DFT results

trigonal magnesium cadmium telluride MgCd2Te3 [P3m1, #156], Sb on the Te site (site 5 of 6), 1 of 18 replaced
functional: r2SCAN meta-GGA
substitution energy: 2.4 eV